{"formula": "gaseous GaCl2(OSiH3)", "case": "name: dichloro(siloxo)gallium", "xc": "ωB97M-V//ωB97X-D3(BJ)", "ΔE_relax (cation, neutral geometry → cation geometry) [eV]": -0.99, "energy change of the anion on relaxation from the neutral geometry [eV]": -1.47}
{"formula": "gaseous IrCp(C2Me2)", "case": "name: (2-butyne)(cyclopentadienyl)iridium", "xc": "ωB97M-V//ωB97X-D3(BJ)", "ΔE_relax (cation, neutral geometry → cation geometry) [eV]": -0.60}
{"formula": "gaseous PdI", "case": "name: palladium monoiodide", "xc": "ωB97M-V//ωB97X-D3(BJ)", "remark": "a ground state's spin is unsure", "ΔE_relax (cation, neutral geometry → cation geometry) [eV]": 0.00}
{"formula": "gaseous CoH(CO)2", "case": "name: dicarbonylhydridocobalt", "xc": "ωB97M-V//ωB97X-D3(BJ)", "remark": "spin-contaminated", "ΔE_relax (cation, neutral geometry → cation geometry) [eV]": -1.08, "energy change of the anion on relaxation from the neutral geometry [eV]": -0.36}
{"formula": "gaseous ReI4", "case": "name: rhenium tetraiodide", "xc": "ωB97M-V//ωB97X-D3(BJ)", "ΔE_relax (cation, neutral geometry → cation geometry) [eV]": -0.31, "energy change of the anion on relaxation from the neutral geometry [eV]": -0.94}
{"formula": "gaseous SnClI2", "case": "name: chlorodiiodotin", "xc": "ωB97M-V//ωB97X-D3(BJ)", "ΔE_relax (cation, neutral geometry → cation geometry) [eV]": -0.77, "energy change of the anion on relaxation from the neutral geometry [eV]": -0.75}
{"formula": "gaseous IrCp(PMe3)", "case": "name: (cyclopentadienyl)(trimethylphosphine)iridium", "xc": "ωB97M-V//ωB97X-D3(BJ)", "ΔE_relax (cation, neutral geometry → cation geometry) [eV]": -0.33, "energy change of the anion on relaxation from the neutral geometry [eV]": -0.29}
{"formula": "gaseous Mo(cod)(CO)", "case": "name: carbonyl(1,5-cyclooctadiene)molybdenum", "xc": "ωB97M-V//ωB97X-D3(BJ)", "ΔE_relax (cation, neutral geometry → cation geometry) [eV]": -0.50, "energy change of the anion on relaxation from the neutral geometry [eV]": -0.59}
{"formula": "gaseous Ru(CO)(PF3)", "case": "name: carbonyl(trifluorophosphine)ruthenium", "xc": "ωB97M-V//ωB97X-D3(BJ)", "remark": "a ground state's spin is unsure", "ΔE_relax (cation, neutral geometry → cation geometry) [eV]": -0.37, "energy change of the anion on relaxation from the neutral geometry [eV]": -0.53}
{"formula": "gaseous BF3(OH2)", "case": "name: aquatrifluoroboron", "xc": "ωB97M-V//ωB97X-D3(BJ)", "energy change on geometry relaxation after vertical ionization of the neutral (cation breaks into loosely associated fragments) [eV]": -1.71}
{"formula": "gaseous TiCpMe2", "case": "name: (cyclopentadienyl)dimethyltitanium", "xc": "ωB97M-V//ωB97X-D3(BJ)", "ΔE_relax (cation, neutral geometry → cation geometry) [eV]": -0.29, "energy change of the anion on relaxation from the neutral geometry [eV]": -0.29}
{"formula": "gaseous AlMe2(AsH3)", "case": "name: (arsine)dimethylaluminium", "xc": "ωB97M-V//ωB97X-D3(BJ)", "ΔE_relax (cation, neutral geometry → cation geometry) [eV]": -0.86, "energy change of the anion on relaxation from the neutral geometry [eV]": -0.36}